RhCl adsorbed on Rh(111) precovered with 2.0 CN per nm², 1.01 nm² cell
functional: rev-vdW-DF2
net adsorbate charge (Bader partitioning of the electron density): 0.23 e
ΔΦ (after minus before adsorption): -0.02 eV
harmonic ν_max of the adsorbate: 221 cm-1

fcc Ir(111) / one sheet of 2H-TaS2 / fcc Ir(111) junction, listed from the bottom up, matched at 13:9:13 surface cells, strained by up to 1%, each crystal's close-packed rows turned from the last one's by 14° then 14°, the two leads twinned, taking the sheet's zigzag rows
functional: PBEsol with spin–orbit coupling + Landauer transport
remark: the same calculation in r2SCAN missed its lab check on sharp joins of pure metals; an idealized interface
RA: 2.84 fΩ m²
1 − T̄ (T̄ = mean electron transmission probability): 83.6 %
Landauer conductance per unit area: 0.2939 ×10¹⁵ S/m²

bixbyite In2O3 (#206), complex of a fluorine interstitial and nitrogen on the oxygen site (F(i)–N(O)), charge -1, spin 1/2, about C1 symmetry, nucleus: F with 4 In at 2.22 to 2.41 Å and 4 O at 2.44 to 2.53 Å, part of the defect, 4.14 Å from the atom with the most spin
functional: HSE06
remark: a lower, rearranged state exists; in a test radical the isotropic part was over 25% off the all-electron value
principal fluorine-19 hyperfine coupling closest to zero: -3.21 MHz
intermediate-magnitude principal value of the ¹⁹F hyperfine tensor: -4.94 MHz
largest-magnitude principal value of the ¹⁹F hyperfine tensor: -5.29 MHz
AFC^core(¹⁹F): 1.00 MHz

(101)-oriented α-cristobalite SiO2 with a single-silanol surface concentration of 4.9 × 10¹⁴ cm⁻², Cl atom (in AlCl2; bonded to Al; accepting an H bond from O; one of 2 alike) of the adsorbed product of the step O-H* + AlCl3 → O-AlCl2* + HCl, adsorbed at an areal density of 0.61/nm²
functional: HSE06 ΔSCF on r2SCAN+rVV10 geometries
remark: not checked against measurements; the product may have lower forms
Cl 2p3/2 CLS vs. Al-bonded Cl in gas-phase AlCl3: -1.31 eV

H–I bond scission of HI* to H* + I* over Cu(111)
functional: harmonic transition-state theory on optB88-vdW//rev-vdW-DF2
remark: the same calculation in rev-vdW-DF2 missed its lab check on barriers; the path may rise further; only an estimate, as no saddle converged
log10(k1/s⁻¹), forward step, T = 200 °C: 12.3
log10(k1/s⁻¹), forward step, T = 300 °C: 12.3
log10(k1/s⁻¹), forward step, T = 400 °C: 12.3
log10 of the site-normalized backward rate constant in s⁻¹ at unit coverages, 300 °C: 0.3
log10 of the reactive sticking probability at 300 °C: 0.0

gaseous Ge(NMe2)4⁺, doublet, cation of: tetrakis(dimethylamino)germane
functional: ωB97X-D3(BJ)
zero point energy (ZPE): 9.014 eV

dimer-reconstructed Si(100)-(2×1) surface with each dimer atom capped by one H, etch step (*Si)Si(OH)3 + H2O2(g) → *Si(OH) + Si(OH)4(g) (H2O2 breaking the last Si-Si back bond; once the site has reacted with 2 H2O), cell area 1.18 nm²
functional: transition-state theory on ωB97M-V//r2SCAN+rVV10
remark: r2SCAN+rVV10 missed its lab check on barriers; a lower path may exist
log10 of the gas-surface reaction rate per open site in s⁻¹ at 1 Torr and 25 °C, gas phase as the initial state: -11.6
log10 of the gas-surface reaction rate per open site in s⁻¹ at 1 Torr and 250 °C, gas phase as the initial state: -6.3
log10 of the gas-surface reaction rate per open site in s⁻¹ at 1 Torr and 600 °C, gas phase as the initial state: -3.2
base-10 logarithm of the forward rate constant in s⁻¹ at 25 °C, with the adsorbed state as the initial state: -7.5
base-10 logarithm of the forward rate constant in s⁻¹ at 250 °C, with the adsorbed state as the initial state: 0.7
base-10 logarithm of the forward rate constant in s⁻¹ at 600 °C, with the adsorbed state as the initial state: 5.1

Mo (Im-3m), free-standing 0.86 nm diameter [111] nanowire, 10 atoms per repeat, 300 K, current along the wire
functional: PBEsol on rescaled r2SCAN geometries
remark: not checked against measurements; functionals differ widely on its moments; the k-mesh may miscount a channel
ballistic conductance: 11.2 G₀
conductance per unit cross-section in the ballistic limit: 1.54 ×10¹⁵ S/m²
ratio of ballistic conductance per cross-sectional area to that of the bulk: 1.19
conductivity relative to bulk at the same constant relaxation time: 0.680

amorphous InZnO_x (In/Zn = 2/1), O atom (bonded to 2 In and 2 Zn at 1.89 to 2.19 Å), sample 2, generated by quenching, no defect introduced
functional: r2SCAN
remark: such values missed their lab check; a learned potential made the glass
electric quadrupole coupling constant C_Q of the O-17 nucleus: 2.52 MHz
electric-field-gradient (EFG) asymmetry η: 0.09

amorphous Al2O3 surface with OH at an areal density of 7.2 nm⁻², surface Al atom (bonded to 4 O, and to N of the adsorbate; 1.7 Å below the adsorbate-free surface's top heavy atom) beside intact adsorbed Al(NMe2)3, adsorbed at an areal density of 0.90/nm²
functional: PBEsol ΔSCF on r2SCAN+rVV10 geometries
remark: its lab check passed, but had no case like this; one small patch, and a learned potential made the glass; the surface is metastable, as it has a lower form; at best metastable, as a reacted form is lower; a bond of the surface opens
binding energy offset of the aluminum 2p3/2 photoemission peak from the substrate's own peak: 0.21 eV

CH3NCH(ads) → CH2NCH(ads) + H(ads) on IrAl(110) with mixed Al/Ir termination
functional: rev-vdW-DF2
remark: not checked against measurements
reaction energy with each species adsorbed separately: 0.35 eV

B20 CoSi(001) / 4 atomic planes of hcp Ru(0001) / B20 CoSi(001) junction, bottom layer first, near-coincidence cell with 5, 15 and 5 surface unit cells, strain no more than 1.7%, twist angles between neighbouring crystals' close-packed directions θ1 = 3°, θ2 = 3°
functional: r2SCAN
remark: an idealized interface
net charge per unit area of the bottom CoSi from Bader analysis: 1.6 e/nm²
net Bader charge per unit area of the Ru: -3.2 e/nm²
net Bader charge per area σ_Bader of the upper CoSi: 1.6 e/nm²

Au on W's site in amorphous W2N, mean over sites
functional: RPBE on r2SCAN geometries
remark: not checked against measurements; a learned potential made the glass
ΔE_sub, reference: bulk Au, bulk W: 0.72 eV

Al(MeCp)Cl adsorbed on Al/Sc-terminated Al3Sc(111)
functional: rev-vdW-DF2
net adsorbate charge (Bader partitioning of the electron density): -0.66 e
work function shift on adsorption at 1 adsorbate per 1.16 nm²: -0.27 eV
harmonic ν_max of the adsorbate: 3122 cm-1

monoclinic ZrO2(010) sandwiched between TiN(001) electrodes with an excess of 5.5 O atoms/nm², Ti atom (bonded to 1 O at 1.98 Å and 5 N at 2.09 to 2.14 Å; 2.2 Å from the defect's centre; in the electrode's outer plane) at an O vacancy (2.0 Å into the monoclinic ZrO2(010) from the electrode's outer plane) in a stack
functional: PBEsol ΔSCF on r2SCAN geometries
remark: atoms' shifts narrowly missed their lab check; one small model of the interface; includes a wider rearrangement of the stack; atoms move off their sites; the defect has rebonded away from its first site
Ti 2p3/2 BE (vs. EF, calibrated to one measured line): 456.20 eV
shift in the titanium 2p binding energy from its average in the interior of the electrode in the structure without the defect: 0.71 eV
initial-state Ti 2p CLS vs. the mean electrode-interior line without the defect: 0.65 eV
core-hole relaxation part of the Ti 2p chemical shift with respect to the average line inside the electrode in the pristine structure: 0.06 eV

isolated Ti adatom on an unsupported 1T-PtS2 monolayer
functional: rev-vdW-DF2
remark: depends on the cell's size; the same atoms are lower as another defect; such values missed their lab check
acceptor ionization energy (0/−1): 2.34 eV
(0/−1) charge transition level below the CBM: -0.58 eV
(0/-1) charge transition level relative to the vacuum level: -4.22 eV